First-principles data

Zn2SSe (R3m), -1% biaxial strain in the (0001) plane
functional: DD-RSH-CAM
calculated energy gap: 3.1 eV

Mo2Ta2W3 (R-3m, no. 166)
functional: optB88-vdW
density of states N(E) averaged over approximately EF ± 0.2 eV: 0.412 states/eV per atom

F4PbSr (R-3m, no. 166)
functional: GGA-PBEsol
remark: without LO-TO splitting
ω_max(Γ): 304 1/cm

gamma-indium monoselenide, -3% biaxial strain in the (0001) plane
functional: rev-vdW-DF2
mean atomic volume: 29 A^3/atom

BaGa2O4 (Ama2)
functional: HSE06 hybrid DFT
mh* (harmonic average over directions): 1.391 m_e
GH: 32.43 GPa
Young's modulus (Voigt–Reuss–Hill average): 85.73 GPa
maximum zone-centre phonon frequency ω_max of the modelled cell: 805.5 1/cm
ν (Hill average): 0.322
polycrystalline longitudinal sound velocity: 4.924 km/s

AlBa2ClO3 (P4/nmm, no. 129)
functional: sX-LDA
calculated smallest direct gap: 4.876 eV

ClN3Sr (P21/m, no. 11)
functional: B3LYP+SOC
calculated energy gap: 6.0 eV

In2PSb (I-42d, no. 122)
functional: r2SCAN meta-GGA
mh* (harmonic average over directions): 0.080 m_e
maximum zone-centre phonon frequency ω_max of the modelled cell: 308.6 1/cm

GeO4Sn (Pmmm, no. 47)
functional: GGA-PBEsol
calculated smallest direct gap: 0.702 eV

palladium(II) selenide (P42/mmc, no. 131), at 3 GPa
functional: r2SCAN meta-GGA
calculated energy gap: 0.0 eV
measured: PdSe (P42/m) at ambient pressure: band gap 0.2 eV (thermal gap)

antiperovskite Ca3OSn, -3% uniaxial strain along [111]
functional: CHGNet 0.3.0 (machine-learned potential)
remark: without LO-TO splitting
ω_max(Γ): 170 1/cm

Zn2ScPd2 (C2/m)
functional: GGA-PBEsol
density of states N(E) averaged over approximately EF ± 0.2 eV: 0.408 states/eV per atom